Within HSE, N substituting for O neighboring La substituting for Zr in m-zirconia (charge +1, spin 1/2, on the O site with 3 Zr at a mean 2.09 Å, about C1 symmetry, nucleus: N with 1 O at 1.38 Å, 2 Zr at 2.18 to 2.31 Å and 1 La at 2.94 Å, part of the defect and with the most spin) is found to have an isotropic hyperfine parameter A_iso of ¹⁴N of 31.5 MHz, a ¹⁴N anisotropic hyperfine constant b (A∥ = a + 2b) of 39.7 MHz, a ¹⁴N nuclear quadrupole coupling constant of -6.66 MHz, a quadrupolar asymmetry parameter ηQ of 0.53, a site spin magnetisation (Voronoi-cell integration) of 0.774 electrons and a PAW-sphere s spin population of the atom of 0.021 electrons.
Pt substituting for Zn in orthorhombic MgZnO2 (magnesium zinc oxide) in Pmc2_1, #26 (ordered alloy) was studied in r²SCAN with HSE06 band edges (remark: spin-orbit coupling matters here, and is left out; less sure for a partly filled d or f shell; an unsure finite-size correction; the host's gap may be too narrow), where its (+2/+1) level relative to the valence band maximum equals 1.09 eV and its (+2/+1) level's depth below the conduction band minimum equals 2.78 eV.
A Ga atom (with a share of the trapped electrons; neighbours O at 1.86, 1.89 and 1.95 Å; nearest metal In at 2.95 Å; 1.62 Å from the defect) at an O vacancy (charge 0; the missing O was bonded to 2 In and 1 Ga; nearest metals Ga at 1.6 Å, In at 2.0 Å, In at 2.3 Å, In at 3.6 Å and In at 3.7 Å) in amorphous ternary oxide containing indium and gallium in a mole ratio of 1 to 1 was studied in r²SCAN (remark: such values missed their lab check; a learned potential made the glass), where its C_Q(⁷¹Ga) equals -16.4 MHz and its ηQ equals 0.70.
(In, Ta) co-doped rutile TiO2 with 1 In and 1 Ta on Ti sites in 16 formula units (lowest-energy configuration in the search, zero-stress geometry, symmetry Cm, a ≤ b along the parent rutile axes) was studied in r²SCAN+rVV10 (remark: not checked against measurements; the rutile cell can't hold a distortion that may lower it), where its a-axis length equals 4.616 Å, its length of lattice vector b equals 4.616 Å, its lattice constant c equals 2.980 Å, its formula-unit volume equals 31.74 Å^3 and its max(abs(α − 90°), abs(β − 90°), abs(γ − 90°)) equals 0.1 deg.
CCHCHCHC on Al/Ru-terminated RuAl(110) was studied in rev-vdW-DF2 (remark: this method missed its lab check), where its formation energy referenced to gas-phase CH4 and H2 equals 4.62 eV.
Pd on Ta's site in TaSi2 in P6222 (rich limits set by the pure elements or spontaneous vacancies, ignoring other compounds) was studied in RPBE on r²SCAN geometries (remark: not checked against measurements), where its solution energy of Pd under Ta-rich conditions, relative to bulk Pd equals 1.83 eV and its solution energy of Pd under Si-rich conditions, relative to bulk Pd equals 0.50 eV.
S substituting for O neighboring Ge substituting for Si in α-quartz silica in P3_221, #154 (charge +1, spin 1/2, about C1 symmetry, nucleus: S with 1 Si at 2.18 Å and 1 Ge at 2.25 Å, part of the defect and with the most spin) was studied in HSE (remark: the isotropic part lacks core polarization), where its ³³S A-tensor eigenvalue with the smallest absolute value equals -58.7 MHz, its ³³S A-tensor eigenvalue with the middle absolute value equals -61.1 MHz and its ³³S A-tensor eigenvalue with the largest absolute value equals 189 MHz.
Within harmonic transition-state theory on optB88-vdW//rev-vdW-DF2, the reaction Ru(acac)2(CO)2* → Ru(CH3C(O)CHC(CH2)O)(acac)(CO)2* + H* on Ru(10-15) precovered with 10.6 B per nm² (1.69 nm² cell, acac: acetylacetonate) (remark: the same calculation in rev-vdW-DF2 missed its lab check on clean surfaces' barriers; the surface itself rearranges; the search may have missed a lower arrangement of the layer; may be too fast, as any rise to the separated fragments isn't counted) is found to have a base-10 logarithm of the forward reaction rate constant in s⁻¹ at 200 °C of 8.7, a base-10 logarithm of the forward reaction rate constant in s⁻¹ at 300 °C of 9.4 and a base-10 logarithm of the forward reaction rate constant in s⁻¹ at 400 °C of 10.0.
The ligand transfer F* + HCOOH → HCOO* + HF, which hands HCOO to a top Hf atom (originally bonded to 6 F) on glassy HfF4 (periodic surface cell, 1.39 nm² in area) was studied in r²SCAN+rVV10 (remark: this method missed its lab check on barriers; a lower path may exist; one site of one small amorphous model), where its energy barrier from the adsorbed state equals 1.87 eV, its transition-state energy vs. reactants at infinite separation equals 0.22 eV and its energy barrier of the back reaction from an intermediate equals 0.82 eV.
Within LAK on r²SCAN geometries, an In atom (bonded to 6 O; to 5 O without the defect; 2.49 Å from the defect) at interstitial H (charge -1; as a hydroxyl; nearest metals Zn at 2.3 Å, In at 2.5 Å, Zn at 2.5 Å, Zn at 2.7 Å and In at 3.0 Å) in amorphous ternary oxide containing indium and zinc in a mole ratio of 1 to 1 (remark: such values missed their lab check, which had only other elements; a learned potential made the glass; it may ionize in a larger cell; metals trap two of the electrons, and in HSE06 such forms are almost never as stable as charge +1; includes a lasting rearrangement of the glass) is found to have a ¹¹⁵In quadrupolar coupling constant C_Q of 82 MHz.
Within GGA-PBEsol, a single Re adatom on bare Si(100), with buckled dimers (p(2×2)) (including any reaction with the surface) (remark: the same calculation in r2SCAN+rVV10 missed its lab check; an atom lies within the surface; it reacts with the surface, and a lower structure may well be missing) is found to have an energy gain on adsorption of an isolated atom, E(slab) + E(free atom) − E(adatom/slab) of 8.96 eV.
Within r²SCAN, an O atom (bonded to 3 Ga; 2.36 Å from the defect) at an O vacancy holding one H (charge -1; as H on metal; the missing O was bonded to 1 In, 2 Ga and 1 Zn; nearest metals Zn at 1.6 Å, Ga at 2.0 Å, Ga at 2.1 Å, In at 2.5 Å and Ga at 2.9 Å) in amorphous In-Ga-Zn oxide (In:Ga:Zn = 2:3:1) (remark: not checked against measurements; a learned potential made the glass; it may ionize in a larger cell; metals trap two of the electrons, and in HSE06 such forms are almost never as stable as charge +1; without the cell's charged background, about 0.2 eV higher per unit of positive charge; with the core hole its sign may differ) is found to have an O 1s XPS binding energy shift (initial-state approximation) referenced to the mean of all O sites in the defect-free film of 0.16 eV and an O 1s BE shift (initial state only, same atom, defective minus pristine) of -0.33 eV.
Within HSE06 on r²SCAN geometries, an In atom (bonded to 5 O; to 6 O without the defect; 3.04 Å from the defect) at interstitial H (charge +1; as a hydroxyl; nearest metals Zn at 2.4 Å, In at 2.6 Å, In at 2.7 Å, In at 2.8 Å and Zn at 2.8 Å) in amorphous ternary oxide containing indium and zinc in a mole ratio of 5 to 1 (remark: such values missed their lab check, which had only other elements; a learned potential made the glass) is found to have a ¹¹⁵In quadrupolar coupling constant C_Q of 259 MHz.
Within ωB97X-D3(BJ), the gas-phase reaction Rh(acac) + H2S → RhH(acac)(SH) (acac: acetylacetonate) is found to have a second reactant's reacting S–H bond length of 1.34 Å, a Mayer bond order of the second reactant's reacting sulfur–hydrogen bond of 0.99 and a Hirshfeld charge on S in the second reactant of -0.13 e.
Si–O bond cleavage in Si(OSiH3)F2-OSiH3 (a cluster model of SiO2) by F⁻ in aqueous solution (with 1 more explicit water and 1 M etchant, adduct-forming associative path) was studied in ωB97M-V/C-PCM//B3LYP-D4 (remark: this method missed its lab check; the change with temperature is unreliable; with so few waters the barrier may be far off), where its lg(k/s⁻¹) per bond from Eyring theory at 80 °C and c(etchant) = 1 mol/L equals 0.4.
cubic silicon carbide (SiC) in F-43m, #216 (relaxed [100] tensile loading at a fixed hydrostatic pressure of 8 GPa, with the pressurized crystal as the stress and strain reference) was studied in r²SCAN, where its Si-C bond length (most elongated bond of this type) under a tensile strain of 27.5% equals 2.019 Å, its Si-C bond length (most elongated bond of this type) under a tensile strain of 30% equals 2.039 Å, its Si-C bond length (most elongated bond of this type) under a tensile strain of 32.5% equals 2.060 Å, its Si-C bond length (most elongated bond of this type) under a tensile strain of 35% equals 2.076 Å, its Si-C bond length (most elongated bond of this type) under a tensile strain of 37.5% equals 2.092 Å and its Si-C bond length (most elongated bond of this type) under a tensile strain of 40% equals 2.104 Å.
Within r²SCAN+rVV10, a 3-layer stack of α-In2Se3 (fourfold side down) in AbBcA CaAbC BcCaB stacking (stacking listed bottom to top, anions in uppercase) is found to have a unit-cell parameter frozen at the single-layer value of 4.028 Å.
Within r²SCAN+rVV10, (0001)-oriented wurtzite Al0.67Sc0.33N sandwiched between bottom Pt(111) and top Au(111) in short circuit (8 cation planes thick, ordered alloy with zigzag chains of the rarer cation, fcc Pt and fcc Au strained to fit the film, abrupt single-domain model, polarized toward the top interface) (remark: not checked against measurements) is found to have a fraction of the bulk out-of-plane polarization retained at the center of the film of 97 %.
An O atom (bonded to 1 In and 3 Zn at 1.97 to 2.26 Å) in amorphous In-Ga-Zn oxide (In:Ga:Zn = 1:1:4) (defect-free, quenched sample 5) was studied in LAK on r²SCAN geometries (remark: such values missed their lab check; a learned potential made the glass), where its oxygen-17 quadrupolar coupling C_Q equals 2.49 MHz.
K substituting for Cd in cubic cadmium telluride (atoms exchanged with reservoirs of the pure elements) was studied in rev-vdW-DF2 with HSE06 band edges (remark: not checked against measurements), where its midgap formation energy equals 0.26 eV and its lowest-formation-energy charge state at midgap equals -1 e.
The etch step (*Ge)2(*GeCl)SiCl + Cl(g) → (*Ge)(*GeCl)SiCl2 + *Ge• (Cl• breaking the Si-Ge back bond, from the Si side) on Si0.5Ge0.5(100) (2×1) reconstruction with one Cl on each atom of the dimers (bonded neighbors of one Si in the initial state: Cl (2.04 Å), Ge (2.38 Å), Ge (2.39 Å), Ge (2.46 Å), lateral cell area 1.22 nm²) was studied in rev-vdW-DF2//r²SCAN+rVV10 (remark: r2SCAN+rVV10 missed its lab check on barriers; one random arrangement of the alloy; semilocal DFT tends to lower or remove radicals' barriers; the saddle may be that of another motion), where its energy barrier from the adsorbed state equals 0.03 eV.
Within RPBE//r²SCAN+rVV10, the reaction HF(g) → HF(surface, split or whole) on reconstructed clean β-Si3N4(0001) surface after adsorption of 4.7 HF molecules per nm² (periodic surface cell, 1.50 nm² in area) (remark: not checked against measurements; a rebuilt layer, which a real surface needn't reach; its edge-sharing tetrahedra may be unusually reactive) is found to have a mean reaction energy between zero coverage and this coverage of -3.30 eV and a ΔEr averaged over the coverage interval starting at 2.7 nm⁻² and ending at this coverage of -3.07 eV.
Fe substituting for Ga neighboring Ca substituting for Ga in β-gallium oxide (charge +1, spin 3/2, on the Ga site with 6 O at a mean 2.00 Å and the Ga site with 6 O at a mean 2.00 Å, about C1 symmetry, nucleus: O with 1 Fe at 1.91 Å, 2 Ga at 1.91 to 2.08 Å and 1 Ca at 2.35 Å, 1.91 Å from the atom with the most spin) was studied in HSE (remark: the ground state is unsure), where its oxygen-17 hyperfine interaction tensor eigenvalue closest to zero equals 4.52 MHz, its ¹⁷O A-tensor eigenvalue of intermediate magnitude equals -5.74 MHz, its ¹⁷O principal hyperfine coupling constant (largest in magnitude) equals -11.6 MHz and its core spin-polarisation contribution to A_iso(¹⁷O) equals 0.20 MHz.
Within TASK on r²SCAN geometries, BP (space group F-43m) doped with 6.7×10²⁰ cm⁻³ C occupying 1.56% of the B sublattice (periodic neutral impurities, r2SCAN lattice of the undoped host, spin-orbit coupling neglected) (remark: not checked against measurements) is found to have a shift of the lowest split CBM level upon doping of -0.114 eV, a spectral weight of the lowest level of the split conduction band edge of 81 %, a doping-induced shift of the second-lowest level of the split conduction band edge of 0.059 eV and a spectral weight of the second-lowest sublevel of the split CBM of 13 %.
Within r²SCAN+rVV10//rev-vdW-DF2, cleavage of SiH3N(CH3)2* into SiH2N(CH3)2* + H* on a tetragonal WSi2(112) slab terminated by Si and pre-covered by 4.0 N(CH3)2 per nm² (slab area 1.24 × 10⁻¹⁴ cm² per cell) (remark: the same calculation in rev-vdW-DF2 missed its lab check on clean surfaces' barriers) is found to have an activation energy from the adsorbed reactant of 1.19 eV and a transition-state level on the energy profile, with the gas-phase reactant as zero of 0.78 eV.
cleavage of SiHCl3* into SiHCl2* + Cl* on a tetragonal MoSi2(112) slab terminated by Si and pre-covered by 4.0 PF3 per nm² (slab area 1.24 × 10⁻¹⁴ cm² per cell) was studied in optB88-vdW//rev-vdW-DF2 (remark: the same calculation in rev-vdW-DF2 missed its lab check on clean surfaces' barriers; the layer has a lower arrangement that the search missed; the search may have missed a lower arrangement of the layer; only an estimate, as no saddle converged; it binds differently on the clean surface), where its TS energy shift, covered minus clean surface, gas-referenced equals -0.11 eV.
The Al vacancy neighboring C substituting for N in wurtzite aluminum nitride in P6_3mc, #186 (N↑ − N↓ equivalent to 0 μB at q = 0 and 1 μB at q = -1, higher-lying local minimum at q = 0) was studied in DD-r²SCAN (remark: one charge is never the lowest (negative U); the same atoms are lower as another defect; a lower electronic state was found; such values missed their lab check), where its E_rel (q = 0, from the q = -1 geometry) equals 0.47 eV, its electron–phonon coupling strength (Huang–Rhys factor) in charge state 0, from the geometry of charge state -1 equals 7.6, its effective harmonic phonon energy of the q = 0 potential energy curve in the 0/-1 configuration coordinate diagram equals 47 meV, its E_rel (q = -1, from the q = 0 geometry) equals 0.57 eV, its electron–phonon coupling strength (Huang–Rhys factor) in charge state -1, from the geometry of charge state 0 equals 7.9 and its effective harmonic phonon energy of the q = -1 potential energy curve in the 0/-1 configuration coordinate diagram equals 60 meV.
Within r²SCAN ΔSCF, an O atom (of a hydroxyl; neighbours Zn at 1.98 Å (which has 4 O), Zn at 2.07 Å (4 O); H at 0.974 Å; 0.97 Å from the defect) at interstitial H (charge -1; as a hydroxyl; nearest metals Zn at 2.5 Å, Zn at 2.5 Å, Ga at 2.6 Å, Ga at 2.6 Å and Ga at 2.9 Å) in amorphous indium gallium zinc oxide with an atomic ratio of In:Ga:Zn = 1:2:1 (remark: a learned potential made the glass; metals trap two of the electrons, and in HSE06 such forms are almost never as stable as charge +1; includes a lasting rearrangement of the glass; without the cell's charged background, about 0.2 eV higher per unit of positive charge) is found to have a XPS chemical shift ΔEb of the O 1s level relative to its mean in the defect-free film of 0.43 eV.
Within PBE0-D3(BJ)//ωB97X-D3(BJ), the gas-phase dissociative electron attachment e⁻ + InCp3 → InCp2⁻ + Cp (remark: not checked against measurements) is found to have a thermochemical threshold Eth(0 K) of -0.82 eV.
the Au(001)/P4mm-PbTiO3(001)/Au(001) junction in short circuit (N = 17 cation planes, TiO2-ended film, epitaxially strained fcc Au electrodes, abrupt interfaces, one polar domain) was studied in r²SCAN+rVV10 (remark: not checked against measurements), where its lower principal epitaxial strain of the electrode on the film (tensile positive) equals -5.7 % and its maximum in-plane principal strain applied to the electrode to match the film (positive for tension) equals -5.7 %.
Within r²SCAN+rVV10 with HSE06 band edges, Na at an interstitial site in triclinic Ge4SeS3 in P-1, #2 (ordered alloy, under the most favorable growth conditions for the defect, Δμ_Na = -2.17 eV relative to the elemental phase) (remark: a lower state may be missing; not checked against measurements) is found to have a charge-state +1 formation energy (EF at the VB maximum) of 1.36 eV and a midgap formation energy of 2.17 eV.
An O atom (bonded to 1 In and 2 Ga; 3.86 Å from the defect) at interstitial H (charge -1; as H on metal; nearest metals In at 1.8 Å, In at 2.0 Å, Ga at 2.8 Å, Ga at 2.8 Å and In at 3.2 Å) in amorphous ternary oxide containing indium and gallium in a mole ratio of 1 to 5 was studied in r²SCAN (remark: not checked against measurements; a learned potential made the glass; usually not the lowest form at this charge; includes a lasting rearrangement of the glass; without the cell's charged background, about 0.2 eV higher per unit of positive charge; with the core hole its sign may differ), where its O 1s XPS binding energy shift (initial-state approximation) referenced to the mean of all O sites in the defect-free film equals 0.79 eV and its O 1s BE shift (initial state only, same atom, defective minus pristine) equals 0.24 eV.